Computed values

With r2SCAN+rVV10, we obtain for Cs6Br7 (P2/m) a mass per unit volume of 4.37 g/cm3, a formation energy ΔEcp relative to the most competing phases of 15 meV per atom and a cohesive energy (E_coh) of 3.05 eV per atom.